{"formula": "YRuO3", "sg": "Pnma", "xc": "r²SCAN", "K0 [GPa]": 204}
{"formula": "CuZn13", "sg": "C2/m", "xc": "r²SCAN", "K0 [GPa]": 94}
{"formula": "Bi3GaSe6", "sg": "Cmc21", "xc": "r2SCAN+rVV10", "K0 [GPa]": 51}
{"formula": "V11Ru", "sg": "Immm", "xc": "r²SCAN", "K0 [GPa]": 208}
{"formula": "Ho2FeGa8", "sg": "P4/mmm", "xc": "r²SCAN", "K0 [GPa]": 81}
{"formula": "Sr4Zn2GaSi5", "sg": "P-6m2", "xc": "r²SCAN", "K0 [GPa]": 55}
{"formula": "Sc4Ir2PtZn", "sg": "R-3m", "xc": "r²SCAN", "K0 [GPa]": 145}
{"formula": "Cu3Bi", "sg": "Pm-3m", "xc": "r²SCAN", "K0 [GPa]": 103}
{"formula": "BaMnAlF7", "sg": "C2/c", "xc": "r2SCAN+U", "K0 [GPa]": 74}
{"formula": "ZrMoCr", "sg": "Imma", "xc": "r²SCAN", "K0 [GPa]": 148}
{"formula": "RbAgSb2S4", "sg": "C2/c", "xc": "r2SCAN+rVV10", "K0 [GPa]": 21}
{"formula": "AuCu3-type YbTl3", "xc": "r²SCAN", "K0 [GPa]": 40}
{"formula": "Zr3Ti3NiAs2", "sg": "P-62m", "xc": "r²SCAN", "K0 [GPa]": 140}
{"formula": "Ba2MgAs2", "sg": "Cmc21", "xc": "r2SCAN+rVV10", "K0 [GPa]": 39}
{"formula": "Tl3OCl", "sg": "P63/mmc", "xc": "r2SCAN+rVV10", "K0 [GPa]": 31}
{"formula": "AgCuPSe4", "sg": "I-4", "xc": "r2SCAN+rVV10", "K0 [GPa]": 34}